First-principles data

Q: What does rev-vdW-DF2//r2SCAN+rVV10 give for tetrakis(dimethylamido)hafnium adsorbed on a full inhibitor layer of acetic acid (bound by AcOH → C2H3O* + O* + ½ H2; 3.9 per nm²) on clean (110) surface of molybdenum (cell footprint 1.54 nm²) (remark: not checked against measurements)?
A: The molecular adsorption energy (negative if bound) is -0.76 eV.

Task: estimate the r2SCAN+rVV10 result for tetrakis(dimethylamido)titanium adsorbed on methylated amorphous SiO2 with 2.8 × 10¹⁴ Si-CH3/cm² and 1.4 × 10¹⁴ OH/cm² (SiOCH model) (cell footprint 1.45 nm²) (remark: not checked against measurements; one patch of a glass that a learned potential made; the slab may have a lower form).
Answer: molecular adsorption energy (negative if bound) -0.97 eV

Q: What does optB88-vdW//r2SCAN+rVV10 give for dicarbonyl(methylcyclopentadienyl)(nitrosyl)molybdenum adsorbed on a full inhibitor layer of butanethiol (bound by BuSH → C4H9S* + ½ H2; 5.6 per nm²), less one molecule per cell, on pristine (100) surface of TiN (cell footprint 1.78 nm²) (remark: not checked against measurements; the reference layer relaxed to a lower form)?
A: The molecular adsorption energy (negative if bound) is -0.75 eV.

Q: What does r2SCAN+rVV10 give for bis(ethylcyclopentadienyl)ruthenium adsorbed on a full inhibitor layer of butanethiol (bound by BuSH → C4H9S* + ½ H2; 6.1 per nm²), less one molecule per cell, on clean (111) surface of copper (cell footprint 1.48 nm²) (remark: not checked against measurements)?
A: The molecular adsorption energy (negative if bound) is -0.77 eV.

Task: estimate the r2SCAN+rVV10 result for RuO4 adsorbed on a full inhibitor layer of methanesulfonic acid (bound by MeSO3H + NH2* → CH3SO3* + NH3; 3.4 per nm²) on a-Si3N4 surface bearing 4.3 NH2 groups and 4.3 NH groups per nm² (cell footprint 1.16 nm²) (remark: not checked against measurements; one patch of a glass that a learned potential made; the slab has a lower form).
Answer: molecular adsorption energy (negative if bound) -0.63 eV

Q: What does r2SCAN+rVV10 give for tricarbonyl(2,3-dimethylbutadiene)ruthenium adsorbed on a full inhibitor layer of acetylacetone (enol) (bound by Hacac → C5H7O2* + ½ H2; 2.5 per nm²), less one molecule per cell, on bare Ru(0001) (1.57 nm² cell) (remark: not checked against measurements; it binds more strongly between the inhibitors; the inhibitors move aside, over an unknown barrier)?
A: The molecular adsorption energy (negative if bound) is -1.04 eV.

Q: What does r2SCAN+rVV10 give for tetrakis(tert-butoxo)hafnium adsorbed on a full inhibitor layer of ethanol (bound by EtOH → C2H5O* + ½ H2; 6.7 per nm²), less one molecule per cell, on clean (110) surface of tungsten (cell footprint 1.48 nm²) (remark: not checked against measurements; the reference layer relaxed to a lower form)?
A: The molecular adsorption energy (negative if bound) is -0.94 eV.

Task: estimate the optB88-vdW//r2SCAN+rVV10 result for MoCl5 adsorbed on a full inhibitor layer of acetylacetone (enol) (bound by Hacac + OH* → C5H7O2* + H2O; 3.6 per nm²), less one molecule per cell, on amorphous Al2O3 with 7.2×10¹⁴ OH/cm² (cell footprint 1.11 nm²) (remark: not checked against measurements; a better pose may have been missed; one patch of a glass that a learned potential made; the adsorbed precursor has a lower state, perhaps behind a barrier; the slab has a lower form).
Answer: molecular adsorption energy (negative if bound) -0.92 eV

Task: estimate the ωB97M-V//r2SCAN+rVV10 result for 2,2,6,6-tetramethyl-3,5-heptanedione (enol) adsorbed on amorphous HfO2 with 6.7×10¹⁴ OH/cm² (cell footprint 2.39 nm²) (remark: not checked against measurements; one patch of a glass that a learned potential made).
Answer: molecular adsorption energy (negative if bound) -1.76 eV

Task: estimate the optB88-vdW//r2SCAN+rVV10 result for MoF6 adsorbed on amorphous WO3 with 4.1 OH per nm² (a model of tungsten's native oxide) (1.46 nm² cell) (remark: not checked against measurements; one patch of a glass that a learned potential made).
Answer: molecular adsorption energy (negative if bound) -0.58 eV